compound & symmetry & case & functional & remark & result \\
\hline
bare Ge(100), with buckled dimers (p(2×2)) & - & C atom (in C2H6N; bonded to 3 H and N; one of 2 alike) of the adsorbed product of the step Hf(NMe2)4 → Hf(NMe2)3* + NMe2*, coverage 0.78 per nm² & PBEsol ΔSCF on r2SCAN+rVV10 geometries & not checked against measurements; the product may have lower forms & C 1s binding-energy shift relative to gas-phase Hf(NMe2)4 (C bonded to 3 H and N), averaged over 8 atoms of this kind -0.95 eV \\
(101) surface of α-cristobalite SiO$_2$ with 4.9 Q³ silanols/nm² & - & band of the Si-O stretch of OH bonded to Si (mixed with the bend of OH bonded to Si; motion of the slab's own bonds; 5 modes per cell) at the reacting site before the step O-H* + Hf(MeCp)2Me(OMe) → O-Hf(MeCp)Me(OMe)* + MeCpH, slab model with a cell area of 1.6 nm² & PBEsol & not checked against measurements; rough, from few k-points & IR intensity per cell summed over both in-plane directions 610 km/mol \\
amorphous In-Ga-Zn-O (In:Ga:Zn = 2:1:2) & - & 91 O atoms, pristine structure from quench run 5 & r2SCAN & not checked against measurements; a learned potential made the glass & average initial-state chemical shift in O 1s binding energy for the 13 atoms coordinated to 2 In and 2 Zn, with respect to the mean over all oxygen atoms -0.03 eV; average initial-state O 1s binding energy shift of the 4 atoms coordinated by 3 In, relative to the average over all O atoms -0.35 eV; average initial-state chemical shift in O 1s binding energy for the 7 atoms coordinated to 3 In and 1 Zn, with respect to the mean over all oxygen atoms 0.06 eV; average initial-state O 1s binding energy shift of the 3 atoms coordinated by 4 In, relative to the average over all O atoms 0.12 eV; average initial-state chemical shift in O 1s binding energy for the 4 atoms coordinated to 1 In and 2 Ga, with respect to the mean over all oxygen atoms 0.32 eV; initial-state O 1s core-level shift (CLS) averaged over the 9 sites bonded to 1 In, 1 Ga and 1 Zn and referenced to the mean binding energy of all O sites -0.10 eV \\
the reaction ZrCpCl2* + Al(CH3)2Cl2* → Zr(CH3)CpCl2* + Al(CH3)Cl2* on Al-terminated D023-ZrAl3(110) & - & - & harmonic transition-state theory on RPBE//rev-vdW-DF2 & - & log10 of the forward rate constant in site⁻¹ s⁻¹ at 200 °C and unit coverages -7.2; log10 of the forward rate constant in site⁻¹ s⁻¹ at 300 °C and unit coverages -3.8; log10 of the forward rate constant in site⁻¹ s⁻¹ at 400 °C and unit coverages -1.5; log10 of the site-normalized backward rate constant in s⁻¹ at unit coverages, 300 °C 1.3 \\
F diffusion toward the bulk at the Rh(110) surface & - & F areal density 1.6 nm⁻², from the energetically preferred site in the top 2.15 Å to that 2.15–4.3 Å below the surface & r2SCAN+rVV10 on rescaled rev-vdW-DF2 geometries & not checked against measurements; a host atom moved far off its site & overall activation energy (no ZPE) 1.32 eV \\
adsorbate-free Ni(111) surface & - & ordered monolayer of the carboxylic acid C12H24O2 (R-COOH → RCOO* + ½ H2, R = undecyl), coverage 4.81 molecules nm⁻², 1 per surface cell & rev-vdW-DF2 & not checked against measurements; uncertain by about 0.2 μB & ΔM$_{spin}$ of the FM slab upon adsorption 0.2 μB per molecule \\
HfO2 & Pca21 & Si on Hf's site next to Zr on Hf's site, charge -1, C1 symmetry, local vibrational mode: the only one, mainly a stretch of O-Si & r2SCAN & may lie within the host's longitudinal optical band & fractional contribution to the kinetic energy of the mode from one oxygen atom located 1.68 Å from the defect silicon 0.62; fraction of the mode's kinetic energy localized on the defect's Si atom 0.19 \\
(111) facet of BaF$_2$ & - & ligand transfer F* + BCl3 → Cl* + BFCl2, which hands Cl to a top Ba atom (originally bonded to 7 F), in-plane supercell area: 1.48 nm2 & HSE06-D3(BJ)//r2SCAN+rVV10 & not checked against measurements & adsorption energy before reaction (negative if bound) -1.78 eV; net reaction energy including product desorption, relative to the separated reactants -0.99 eV; reaction energy with products still adsorbed, relative to the separated reactants -1.39 eV; energy change on desorption of the gaseous product 0.40 eV \\